Simulation summary

## Rb2In2(Te4O10)(TeO3)2 in P-1
DFT (r2SCAN) results
mean electron mass: 3.00 m_e